First-principles data

Formula & Symmetry & Theory & DOS within ~0.2 eV of E$_F$ [states/eV per atom] \\
\hline
HfNb$_4$ & R$\bar{3}$m & OFR2 & 1.421 \\